Computed values

According to r2SCAN+rVV10, a surface Ru atom (bonded to 9 Ru, and to C of the adsorbate; 1.1 Å below the adsorbate-free surface's top heavy atom) beside reacted Cr(CO)6 (split into C5CrO5 (on Ru) and CO (on Ru)) on (0001) face of ruthenium with 25% of its hcp hollows filled by oxygen in a 2×2 superstructure (surface concentration Γ = 0.99 nm⁻²) (remark: other products may be lower) has a minimum Ru–Ru bond length of 2.65 Å, a longest Ru–Ru bond length of 2.71 Å and a Ru–C bond length to the adsorbate of 1.89 Å.